DFT results

Crystal; Symmetry; System; Theory; Remark; Result; observed
rhombohedral Bi2Se3; #148; -; hybrid DFT (HSE06); doubtful: it includes the strain energy of another functional's geometry; formation energy -0.35 eV per atom; Bi2Se3 (R-3m): formation enthalpy = -33.5 kcal/mol (298 K, high-temperature calorimetry)
ScBi3Sb2Te9; P3m1; +1% uniaxial strain along [11-20], other dimensions held; r2SCAN+D3(BJ); -; "strain energy 0.708 meV/atom; σ (uniaxial, tension positive) 0.700 GPa"; -
monoclinic Co2CuO4Pt; #13; at 4 gigapascals; DFT (PBEsol); -; atomic volume 9.7 Å3/atom; -
CuS2C2O6H6; P-1; -; rev-vdW-DF2; doubtful; average electron effective mass 3.77 mₑ; -
Li2HfF6; P-31m; -; GW (G0W0@r2SCAN); -; calculated minimum direct band gap 12.26 eV; -
monoclinic CoPd2Sn4; #12; +3% isotropic strain within the (001) plane; DFT (r2SCAN); -; "a-axis length 13.57 Å; b-axis length 3.790 Å; c 6.340 Å; D_calc 8.658 g/cm3; average nearest-neighbor distance ⟨d_NN⟩ 2.603 Å; minimum distance from Pd to its nearest neighbors 2.717 Å"; -
orthorhombic RuTi6W5; #71; -; DFT (PBEsol); -; average DOS within approximately ±0.4 eV of the Fermi level 1.259 states/eV per atom; -
orthorhombic Al2As3B5N4; #44; -; DFT (r2SCAN); -; "D_calc 3.795 g/cm3; average nearest-neighbor distance ⟨d_NN⟩ 1.736 Å; a-axis length 2.618 Å; b-axis length 2.926 Å; c 44.42 Å; average distance from the As site to its first coordination shell 2.114 Å"; -
rhombohedral B4Zr5; #166; -; DFT (r2SCAN); -; average DOS within approximately ±0.2 eV of the Fermi level 0.663 states/eV per atom; -
trigonal ordered Sb2S1.5SeTe0.5; #156; [1-100] axis strained uniaxially by +1.5%; rev-vdW-DF2; -; "strain energy 1.182 meV/atom; σ (uniaxial, tension positive) 0.934 GPa"; -
monoclinic AsFO; #9; +2% isotropic strain within the (100) plane; r2SCAN+D3(BJ); -; average electron effective mass 0.89 mₑ; -
triclinic As2S3; #2; -; HSE06+D3; -; calculated band gap 2.80 eV; As2S3 (amorphous): optical gap = 2.4 eV (298 K, Tauc gap, approximate, optical absorption)
monoclinic FeO6RuTi2; #8; -; DFT (r2SCAN); -; magnetic moment 0.40 μ_B/atom; -
monoclinic Co7Fe2Pd3; #8; -; DFT (PBEsol); -; "average DOS within approximately ±0.4 eV of the Fermi level 1.013 states/eV per atom; near-E_F spin polarization -58.15 %; largest local spin magnetic moment μ_spin 2.761 Bohr magnetons"; -
orthorhombic Ba3MgSr5; #44; +1.5% isotropic strain within the (010) plane; DFT (r2SCAN); -; calculated band gap 0.00 eV; -
PdAuAg2; P-3m1; -; DFT (PBEsol); -; "average DOS within approximately ±0.2 eV of the Fermi level 0.329 states/eV per atom; average Fermi velocity 7.002 10⁵ m/s"; -